{"compound": "BePt4KAs2", "space_group": "P4/mmm, #123", "method": "r²SCAN", "density [g/cm³]": 10.81, "cohesive energy [eV/atom]": 4.69, "states at Fermi level [per eV per atom]": 0.39}